Task: estimate the r2SCAN result for the Ag-Sc-Cd-Al compound AgScCdAl [No. 47].
Answer: density of states within about 0.4 eV of the Fermi level 0.613 states/eV per atom

Q: What does r2SCAN give for HfW$_2$MoSi$_7$As [No. 38] (dopants close together)?
A: The density of states within about 0.4 eV of the Fermi level is 0.251 states/eV per atom.

Task: estimate the rVV10 result for Ga substituting for V in 1T-VS2 [P-3m1] (1 in 9).
Answer: density of states within about 0.4 eV of the Fermi level 0.646 states/eV per atom, spin polarisation near the Fermi level 22.93 %, net spin moment of the cell 5.007 μB and largest spin moment on one atom 0.700 μB

Q: What does r2SCAN give for a neutral interstitial helium atom (He$_\text{i}$) in YPdAs (yttrium palladium arsenide) [No. 129] (24-site supercell)?
A: The density of states within about 0.4 eV of the Fermi level is 0.103 states/eV per atom.

Task: estimate the PBEsol result for a neutral interstitial hydrogen atom (H$_\text{i}$) in ScV$_2$AlO$_6$ (scandium vanadium aluminum oxide) [No. 146] (40-site supercell).
Answer: density of states within about 0.4 eV of the Fermi level 0.434 states/eV per atom, spin polarisation near the Fermi level 98.14 %, net spin moment of the cell 17 μB and largest spin moment on one atom 1.714 μB

Task: estimate the r²SCAN+D3(BJ) result for a barium dopant on a strontium site (Ba$_\text{Sr}$) (20-fold site) in Sr-Cu compound SrCu$_3$ [No. 12] (site fraction 1/9).
Answer: density of states within about 0.4 eV of the Fermi level 0.443 states/eV per atom

Q: What does r²SCAN+SOC give for a neutral titanium interstitial (Ti$_\text{i}$) in TiMo$_3$Te$_8$ (titanium molybdenum telluride) [No. 187] (36-site supercell)?
A: The density of states within about 0.4 eV of the Fermi level is 0.258 states/eV per atom.

Task: estimate the HSE03 result for Sb substituting for Nb (site 2 of 2) in Ca2Nb3O8 [C2/m] (1 in 6) (remark: doubtful: the average over energy may be far from the value at the Fermi level itself, and can even change the other way).
Answer: density of states within about 0.4 eV of the Fermi level 0.101 states/eV per atom

Q: What does r²SCAN-L give for NbV$_2$C (niobium vanadium carbide) [No. 63]?
A: The density of states within about 0.4 eV of the Fermi level is 0.520 states/eV per atom.

Task: estimate the r2SCAN result for La$_2$Nb$_2$O$_5$S$_2$ [No. 139].
Answer: density of states within about 0.4 eV of the Fermi level 0.371 states/eV per atom

Q: What does HSE06 give for V$_2$MoGe$_6$ (vanadium molybdenum germanide) [No. 21]?
A: The density of states within about 0.4 eV of the Fermi level is 0.323 states/eV per atom.

Task: estimate the BEEF-vdW result for a gold dopant on an iridium site (Au$_\text{Ir}$) in Hf-Ir-Cu-Al compound Hf$_3$Ir$_2$CuAl$_3$ [No. 157] (site fraction 1/6).
Answer: density of states within about 0.4 eV of the Fermi level 0.349 states/eV per atom